{"compound": "product complex of the gas-phase protolysis TaH2(CH3O)Cp2 + CH3OH → TaH(CH3O)2Cp2 + H2", "system": "singlet spin state", "method": "ωB97X-D3(BJ)", "H–H distance (bond formed in the reaction) [Å]": 0.76, "H–H Mayer bond order (bond formed in the reaction)": 0.97}